compound; space group; functional; E_mix (ref. BaSr₃S₄ and BaCa₃S₄, both Cmmm) [meV per atom]
barium strontium calcium sulfide BaSr₂CaS₄; Cmmm, no. 65; vdW-DF2; -5.021